{"compound": "AuSb2Xe2F12", "space_group": "P-1", "method": "r2SCAN+rVV10", "electron effective mass mn* (density of states) [mₑ]": 15, "conduction band effective density of states Nc at 300 K [per cm³]": 1.5e+21, "spacing of the two lowest conduction bands in the spin channel of the CBM [eV]": 2.51, "hole effective mass mp* [mₑ]": 24, "valence-band density-of-states effective mass [mₑ]": 14, "effective DOS Nv (T = 300 K) [per cm³]": 1.4e+21}
{"compound": "C8H11Br3Ti", "space_group": "P-1", "method": "r2SCAN+rVV10", "electron effective mass mn* (density of states) [mₑ]": 17, "conduction band effective density of states Nc at 300 K [per cm³]": 1.8e+21, "CB1–CB2 separation [eV]": 0.00, "hole effective mass mp* [mₑ]": 4.8, "valence-band density-of-states effective mass [mₑ]": 6.6, "effective DOS Nv (T = 300 K) [per cm³]": 4.2e+20}
{"compound": "Cs2Gd6N2Te7", "space_group": "C2/m", "method": "r2SCAN+rVV10", "electron effective mass mn* (density of states) [mₑ]": 1.3, "conduction band effective density of states Nc at 300 K [per cm³]": 3.5e+19, "spacing of the two lowest conduction bands in the spin channel of the CBM [eV]": 0.43, "hole effective mass mp* [mₑ]": 0.41, "valence-band density-of-states effective mass [mₑ]": 0.70, "effective DOS Nv (T = 300 K) [per cm³]": 1.5e+19}
{"compound": "NaCaBeSi2O6F", "space_group": "P212121", "method": "r2SCAN", "electron effective mass mn* (density of states) [mₑ]": 0.50, "conduction band effective density of states Nc at 300 K [per cm³]": 9e+18, "CB1–CB2 separation [eV]": 1.31, "hole effective mass mp* [mₑ]": 9.2, "valence-band density-of-states effective mass [mₑ]": 15, "effective DOS Nv (T = 300 K) [per cm³]": 1.5e+21}
{"compound": "Rb3TlPu2Se6", "space_group": "C2/m", "method": "r2SCAN+rVV10", "electron effective mass mn* (density of states) [mₑ]": 8.8, "conduction band effective density of states Nc at 300 K [per cm³]": 6.6e+20, "spacing of the two lowest conduction bands in the spin channel of the CBM [eV]": 0.00, "exchange splitting between the conduction band minima of the two spin channels [eV]": 1.50, "hole effective mass mp* [mₑ]": 2.2, "valence-band density-of-states effective mass [mₑ]": 2.6}
{"compound": "SrZnAsO", "space_group": "P-3m1", "method": "r2SCAN", "electron effective mass mn* (density of states) [mₑ]": 0.31, "conduction band effective density of states Nc at 300 K [per cm³]": 4.3e+18, "CB1–CB2 separation [eV]": 0.04, "hole effective mass mp* [mₑ]": 0.48, "valence-band density-of-states effective mass [mₑ]": 1.9, "effective DOS Nv (T = 300 K) [per cm³]": 6.4e+19}
{"compound": "Rb2WOCl5", "space_group": "I4mm", "method": "r2SCAN+U+rVV10", "electron effective mass mn* (density of states) [mₑ]": 4.8, "conduction band effective density of states Nc at 300 K [per cm³]": 2.6e+20, "spacing of the two lowest conduction bands in the spin channel of the CBM [eV]": 0.02, "hole effective mass mp* [mₑ]": 9.2, "valence-band density-of-states effective mass [mₑ]": 7.2, "effective DOS Nv (T = 300 K) [per cm³]": 4.9e+20}
{"compound": "NaCrHfO4", "space_group": "Imma", "method": "r2SCAN+U", "electron effective mass mn* (density of states) [mₑ]": 2.2, "conduction band effective density of states Nc at 300 K [per cm³]": 8.4e+19, "spacing of the two lowest conduction bands in the spin channel of the CBM [eV]": 0.00, "hole effective mass mp* [mₑ]": 7.0, "valence-band density-of-states effective mass [mₑ]": 8.3, "effective DOS Nv (T = 300 K) [per cm³]": 6e+20}
{"compound": "LiGa(CO3)2", "space_group": "R-3", "method": "r2SCAN", "electron effective mass mn* (density of states) [mₑ]": 0.88, "conduction band effective density of states Nc at 300 K [per cm³]": 2.1e+19, "CB1–CB2 separation [eV]": 1.54, "hole effective mass mp* [mₑ]": 3.4, "valence-band density-of-states effective mass [mₑ]": 19, "effective DOS Nv (T = 300 K) [per cm³]": 2.1e+21}
{"compound": "Na2PtO2", "space_group": "Immm", "method": "r2SCAN", "electron effective mass mn* (density of states) [mₑ]": 1.9, "conduction band effective density of states Nc at 300 K [per cm³]": 6.3e+19, "CB1–CB2 separation [eV]": 2.17, "hole effective mass mp* [mₑ]": 2.6, "valence-band density-of-states effective mass [mₑ]": 7.3, "effective DOS Nv (T = 300 K) [per cm³]": 4.9e+20}
{"compound": "GdYb(PO4)2", "space_group": "I-4m2", "method": "r2SCAN", "electron effective mass mn* (density of states) [mₑ]": 32, "conduction band effective density of states Nc at 300 K [per cm³]": 4.6e+21, "spacing of the two lowest conduction bands in the spin channel of the CBM [eV]": 0.00, "hole effective mass mp* [mₑ]": 5.4, "valence-band density-of-states effective mass [mₑ]": 7.6, "effective DOS Nv (T = 300 K) [per cm³]": 5.3e+20}
{"compound": "Ba2Zn3F10", "space_group": "C2/m", "method": "r2SCAN", "electron effective mass mn* (density of states) [mₑ]": 0.52, "conduction band effective density of states Nc at 300 K [per cm³]": 9.5e+18, "CB1–CB2 separation [eV]": 1.86, "hole effective mass mp* [mₑ]": 10, "valence-band density-of-states effective mass [mₑ]": 15, "effective DOS Nv (T = 300 K) [per cm³]": 1.5e+21}